First-principles data

third transition state for neutral hydrolysis of the Si-Ge bond of Si(GeH3)(OH)2-GeH3, a cluster model of SiGe, in pure water, 4 further explicit waters, in pure water, associative path; at this point: H transfer / B3LYP-D4/C-PCM / Si-Ge distance (bond to the leaving group): 5.248 Å / magnitude of the imaginary frequency: 610 cm-1
2nd intermediate in Si-Ge cleavage with NH2O⁻(aq) as the etching species and the SiH(GeH3)2-GeH3 cluster standing in for SiGe, 3 further explicit waters, etchant at 1 mol/L, associative path; at this point: with the bond broken and a new group on the center / B3LYP-D4/C-PCM / Si-Ge distance (bond to the leaving group): 3.157 Å / Si-O distance (new bond): 1.729 Å / angle between the new bond and the bond to the leaving group: 164 degrees
second transition state in the aqueous oxidation of the Si-Ge bond of SiH(GeH3)2-GeH3 (a cluster model of SiGe) by H2O2 with HF, 3 further explicit waters, etchant at 1 mol/L, its parts already together, multistep oxidation; at this point: Ge-O forms, Si-Ge breaks, O-O breaks and 2 H transfers / B3LYP-D4/C-PCM / Si-Ge distance (bond to the leaving group): 2.526 Å / magnitude of the imaginary frequency: 501 cm-1
the second transition state in the aqueous oxidation of the Si-Ge bond of SiH3-GeH3 (a cluster model of SiGe) by H2O2 with NH3, 3 further explicit waters, etchant at 1 mol/L, its parts already together, multistep oxidation; at this point: Ge-O forms, Si-Ge breaks, O-O breaks and H transfer / B3LYP-D4/C-PCM / Si-Ge distance (bond to the leaving group): 2.571 Å / magnitude of the imaginary frequency: 358 cm-1
1st intermediate of Si-Ge cleavage by aq. OH⁻ (Si(OH)3-Ge(GeH3)3, cluster model for SiGe), 3 further explicit waters, etchant at 1 mol/L, associative path; at this point: adduct / B3LYP-D4/C-PCM / Si-Ge distance (bond to the leaving group): 2.619 Å
first intermediate in the aqueous cleavage of the Si-Ge bond of Si(OH)-Ge at a corner of a ten-atom cage cut from silicon and capped with H, as on a (111) face, with Si elsewhere (a cluster model of SiGe) by HF, 3 further explicit waters, etchant at 1 mol/L, associative path; at this point: adduct / B3LYP-D4/C-PCM / Si-Ge distance (bond to the leaving group): 2.624 Å / Si-F distance (new bond): 1.783 Å / angle between the new bond and the bond to the leaving group: 177 degrees
the second transition state in the aqueous oxidation of the Si-Ge bond of Si(OH)2F-GeH3 (a cluster model of SiGe) by HO2⁻, 3 further explicit waters, etchant at 1 mol/L, multistep oxidation; at this point: Ge-O forms, Si-Ge breaks and O-O breaks / B3LYP-D4/C-PCM / Si-Ge distance (bond to the leaving group): 2.537 Å / magnitude of the imaginary frequency: 437 cm-1
first transition state in the aqueous oxidation of the Si-Ge bond of Si(GeH3)(OH)2-GeH3 (a cluster model of SiGe) by HO2⁻, 4 further explicit waters, etchant at 1 mol/L, multistep oxidation; at this point: Si-O forms / B3LYP-D4/C-PCM / Si-Ge distance (bond to the leaving group): 2.388 Å / magnitude of the imaginary frequency: 93 cm-1 / Si-O distance (forming bond): 2.406 Å / angle between the forming bond and the bond to the leaving group: 77 degrees